Calculated properties

## trigonal Pd2RhY3Mg3 (space group P31m), neutral B_i, 27-atom cell, from the pure elements
MACE-MPA-0 (machine-learned potential) results
defect formation enthalpy ΔHf: 0.9 eV

## TaNbW6 (space group Cmmm), neutral Ta-on-Nb antisite, 32-atom cell, from the pure elements
DFT-r2SCAN results
defect formation enthalpy ΔHf: -0.1 eV

## SrPd2Zn (space group C2/m), neutral Zn vacancy (site 2 of 2), 36-atom cell, from the pure elements
DFT-PBEsol results
defect formation enthalpy ΔHf: 1.7 eV

## tetragonal ordered In0.5Al0.5P0.5As0.5 (space group P-4m2), neutral Al_As, 32-atom cell, from the pure elements
PET-OMAD-S+D3(BJ) (machine-learned potential) results
defect formation enthalpy ΔHf: 2.9 eV

## tetragonal AlRu3Nb2 (space group P4/mmm), neutral Nb_Ru (8-fold site), 24-atom cell, from the pure elements
PET-OMAD-S (machine-learned potential) results
defect formation enthalpy ΔHf: -0.1 eV

## tetragonal PtCo2Fe (space group P4mm), neutral C_i, 32-atom cell, from the pure elements
SevenNet-l3i5 (machine-learned potential) results
defect formation enthalpy ΔHf: 2.2 eV

## triclinic ZnKB3O6 (space group P-1), neutral Vac_O (site 4 of 6), 44-atom cell, from the pure elements
r2SCAN+D4 results
defect formation enthalpy ΔHf: 6.2 eV

## monoclinic ordered Mg0.375Cd0.25Zn0.375O (space group Cm), neutral Vac_Zn (site 3 of 3), 32-atom cell, from the pure elements
DFT (LDA) results
remark: doubtful: it includes the strain energy of another functional's geometry
defect formation enthalpy ΔHf: 6.9 eV

## rhombohedral ordered Cd0.5Hg0.5Se0.5Te0.5 (space group R3m), neutral Vac_Cd, 28-atom cell, from the pure elements
DFT-PBEsol results
defect formation enthalpy ΔHf: 2.3 eV

## tetragonal Sn3AuPt4Ca2 (space group P-4m2), neutral Ca_Sn (5-fold site), 30-atom cell, from the pure elements
WC results
remark: doubtful: it includes the strain energy of another functional's geometry
defect formation enthalpy ΔHf: 0.5 eV

## Sr2SnGe2 (space group P4/mbm), neutral Ge-on-Sn antisite, 30-atom cell, from the pure elements
DFT-HSE06 results
remark: doubtful: it includes the strain energy of another functional's geometry
defect formation enthalpy ΔHf: 0.6 eV

## orthorhombic Ga3BP4 (space group Amm2), neutral B_i, 32-atom cell, from the pure elements
DFT-PBEsol results
defect formation enthalpy ΔHf: 1.6 eV